Simulation summary

At the RPBE//rev-vdW-DF2 level, ring ligand detachment from adsorbed Ti(cyclo[CCHCHCHCHCH]) to form Ti* and cyclo[CCHCHCHCHCH]* on the mixed Si–Ti termination of Ti5Si3(0001) (remark: this method puts whole depositions too far uphill; the program warned about an electronic state) shows a reaction energy at infinite separation of the adsorbed species of 0.23 eV. At the HSE06-D3(BJ)//r²SCAN+rVV10 with a ωB97M-V cluster correction level, the etch step (*Si)GeF3 + HF(g) → *SiH + GeF4(g) (HF breaking the last Ge-Si back bond; once the site has reacted with 2 F2) on F/Si0.5Ge0.5(100)-(2×1) at a coverage of one F on each dimer atom (at the Ge that starts bonded to F at 1.70, F at 1.76, F at 1.76, F at 2.27 and Si at 2.37 Å, whose 2.37 Å bond breaks, 1.22 nm² cell) (remark: not checked against measurements; may include the relief of strain in an etched pit; one random arrangement of the alloy; other bonds change too) shows an overall reaction energy (isolated reactants to isolated products) of 0.16 eV, a ΔE (separated reactants → adsorbed products) of -0.31 eV and an energy required to desorb the volatile reaction product of 0.48 eV. At the RPBE//rev-vdW-DF2 level, the reaction CCHCH2O* + O* → CCHCHO* + OH* on the Pt(111) surface (remark: not checked against measurements) shows a reaction energy at infinite separation of the adsorbed species of -0.63 eV. At the RPBE//rev-vdW-DF2 level, the reaction H2O* → OH* + H* on Ir(211) precovered with 1.6 (MeCp) per nm² (1.82 nm² cell) (remark: not checked against measurements) shows a reaction energy at infinite separation of the adsorbed species of -0.68 eV. According to r²SCAN+rVV10//rev-vdW-DF2, the reaction SiH3CH3* → CH3* + SiH3* on Si-terminated tetragonal MoSi2(112) precovered with 12.1 O per nm² (1.24 nm² cell) (remark: not checked against measurements; the surface itself rearranges; the layer rearranges into a higher form than its reference, and a lower one may exist; the layer has a lower arrangement that the search missed; may include a further rebuilding of the surface) has a reaction energy at infinite separation of the adsorbed species of -0.92 eV. At the r²SCAN+rVV10 level, the reaction O-GaMe2* + H2O → O-GaMe(OH)* + CH4 (co-reactant's ligand exchange; following O-H* + GaMe3 → O-GaMe2* + CH4; the grafted Ga is bonded to one O and one OH of the surface) on hydroxylated α-Al2O3(0001), with 15.3 bridging OH per nm² (1.37 nm² cell) (remark: not checked against measurements) shows an overall reaction energy ΔE (isolated reactants → isolated products) of -0.82 eV, a final-state energy with the by-product desorbed, referenced to the isolated reactants (best site found) of -1.19 eV, an energy of the adsorbed products relative to the separated reactants, prior to desorption of -1.06 eV and an energy cost of releasing the product molecule from the surface into the gas phase of 0.24 eV. According to optB88-vdW//rev-vdW-DF2, the elementary step Ta(NH2)I5* → Ta(NH)I5* + H* on the N-terminated (10-11) surface of ε-phase TaN (remark: this method puts whole depositions too far uphill; a pose with a barely broken bond is lower) has a reaction energy at infinite separation of the adsorbed species of -0.77 eV. According to optB88-vdW//rev-vdW-DF2, the decomposition of chemisorbed or physisorbed CH2CHNCCH2 to surface-bound CH2CNCCH2 and H on Co/Si-terminated CoSi2(110) (remark: not checked against measurements; the surface itself rearranges) has a reaction energy at infinite separation of the adsorbed species of 0.29 eV.